{"compound": "TaNbN", "space_group": "P4/nmm", "method": "DFT-LDA", "E_f [eV/atom]": -0.98}
{"compound": "ZnPd2Y", "space_group": "No. 225", "method": "BLYP", "E_f [eV/atom]": -0.79}
{"compound": "Ga2GeTe", "space_group": "I-42d", "method": "r²SCAN", "E_f [eV/atom]": -0.24}
{"compound": "Ag3AuY2", "space_group": "No. 99", "method": "r²SCAN+rVV10", "E_f [eV/atom]": -0.49}